Simulation summary

PdNb₂S₆ (C2/m), Mo substitutional on Nb (Mo_Nb), 1 out of 6 by rVV10 -> ΔE_sub 1.54 eV